Computed values

Within DFT (r2SCAN), UOs$_3$B$_2$ [P6/mmm] is found to have a resistivity times mean free path along worst axis of 21.7 ×10⁻¹⁶ Ω m².
Within DFT (r2SCAN), Sc$_5$MgCo$_4$ [P4/mmm] is found to have a resistivity times mean free path along worst axis of 30.5 ×10⁻¹⁶ Ω m² and a spin polarisation of current of 73 %.
Y$_2$NiSb [Pnma] was studied in DFT (r2SCAN), where its resistivity times mean free path along worst axis equals 39.2 ×10⁻¹⁶ Ω m² and its spin polarisation of current equals -8 %.
TaCoNi$_{14}$ [Amm2] was studied in DFT (r2SCAN), where its resistivity times mean free path along worst axis equals 15.5 ×10⁻¹⁶ Ω m² and its spin polarisation of current equals 23 %.
Within DFT (r2SCAN), Mg2CoB6 [Pbam] is found to have a resistivity times mean free path along worst axis of 61.3 ×10⁻¹⁶ Ω m².
Within DFT (r2SCAN), Y$_3$Cu$_4$Ga$_4$ [Immm] is found to have a resistivity times mean free path along worst axis of 16.0 ×10⁻¹⁶ Ω m².
Ru$_5$CuSi$_4$ [P4/mmm] was studied in DFT (r2SCAN), where its resistivity times mean free path along worst axis equals 28.4 ×10⁻¹⁶ Ω m².
Within DFT (r2SCAN), CaYPd$_2$Ga$_2$ [P-3m1] is found to have a resistivity times mean free path along worst axis of 17.4 ×10⁻¹⁶ Ω m².
Within DFT (r2SCAN), Sc$_3$Ti$_3$In$_2$ [Pm] is found to have a resistivity times mean free path along worst axis of 45.8 ×10⁻¹⁶ Ω m² and a spin polarisation of current of 30 %.
LaIrPtIn$_5$ [Imm2] was studied in DFT (r2SCAN), where its resistivity times mean free path along worst axis equals 26.2 ×10⁻¹⁶ Ω m².
Within r²SCAN+rVV10, Ba$_8$Sb$_5$S [I-4] is found to have a resistivity times mean free path along worst axis of 63.1 ×10⁻¹⁶ Ω m².
WPt$_9$Ga$_2$ [P4/mmm] was studied in DFT (r2SCAN), where its resistivity times mean free path along worst axis equals 49.4 ×10⁻¹⁶ Ω m².
Within DFT (r2SCAN), SrLa$_3$Pd$_8$ [P3m1] is found to have a resistivity times mean free path along worst axis of 27.0 ×10⁻¹⁶ Ω m².
Within DFT (r2SCAN), Au$_5$Bi$_4$ [I4/mmm] is found to have a resistivity times mean free path along worst axis of 20.8 ×10⁻¹⁶ Ω m².
Within r²SCAN+rVV10, V$_3$O$_2$Te$_4$ [C2/m] is found to have a resistivity times mean free path along worst axis of 181 ×10⁻¹⁶ Ω m² and a spin polarisation of current of -73 %.
Sc$_3$Co$_2$IrSn$_3$ [P-62m] was studied in DFT (r2SCAN), where its resistivity times mean free path along worst axis equals 58.7 ×10⁻¹⁶ Ω m².
Y$_4$CTe$_3$ [Cmmm] was studied in r²SCAN+rVV10, where its resistivity times mean free path along worst axis equals 46.1 ×10⁻¹⁶ Ω m².
ZrTa$_2$Nb [P4/mmm] was studied in DFT (r2SCAN), where its resistivity times mean free path along worst axis equals 8.77 ×10⁻¹⁶ Ω m².
Within DFT (r2SCAN), VFe$_3$Co$_2$ [C2/m] is found to have a resistivity times mean free path along worst axis of 21.2 ×10⁻¹⁶ Ω m² and a spin polarisation of current of 9 %.
BaPdGa$_2$Ge [I4mm] was studied in DFT (r2SCAN), where its resistivity times mean free path along worst axis equals 22.0 ×10⁻¹⁶ Ω m².
BaPd$_2$InGa [P4/nmm] was studied in DFT (r2SCAN), where its resistivity times mean free path along worst axis equals 26.2 ×10⁻¹⁶ Ω m².
Within DFT (r2SCAN), FePd5Cu4 [P4/mmm] is found to have a resistivity times mean free path along worst axis of 16.1 ×10⁻¹⁶ Ω m² and a spin polarisation of current of 52 %.
Within DFT (r2SCAN), Zr$_6$OS [R-3] is found to have a resistivity times mean free path along worst axis of 35.9 ×10⁻¹⁶ Ω m².
CaCu8Zn3 [P3m1] was studied in DFT (r2SCAN), where its resistivity times mean free path along worst axis equals 14.1 ×10⁻¹⁶ Ω m².
Pd$_4$Pt$_3$Cu$_2$ [C2/m] was studied in DFT (r2SCAN), where its resistivity times mean free path along worst axis equals 14.4 ×10⁻¹⁶ Ω m².
Within DFT (r2SCAN), Ta2PdGa3 [P63/mmc] is found to have a resistivity times mean free path along worst axis of 29.4 ×10⁻¹⁶ Ω m².
Within DFT (r2SCAN), Ti$_2$BiN [P6$_3$/mmc] is found to have a resistivity times mean free path along worst axis of 15.6 ×10⁻¹⁶ Ω m².
Within DFT (r2SCAN), TiTa6W5 [Immm] is found to have a resistivity times mean free path along worst axis of 9.91 ×10⁻¹⁶ Ω m².
Rh$_3$IrB$_3$ [R-3] was studied in DFT (r2SCAN), where its resistivity times mean free path along worst axis equals 17.1 ×10⁻¹⁶ Ω m².
LuRhAl [Pnma] was studied in DFT (r2SCAN), where its resistivity times mean free path along worst axis equals 49.5 ×10⁻¹⁶ Ω m².
CaNiRuB2 [I-4m2] was studied in DFT (r2SCAN), where its resistivity times mean free path along worst axis equals 315 ×10⁻¹⁶ Ω m².
Y$_8$Ga$_3$Te$_4$S [R-3m] was studied in r²SCAN+rVV10, where its resistivity times mean free path along worst axis equals 64.6 ×10⁻¹⁶ Ω m².